First-principles data

crystal & symmetry & functional & remark & surface energy [J/m²] \\
\hline
orthorhombic La3SbO7(101) & Cmcm & DFT-r2SCAN & may be polar & 1.28 \\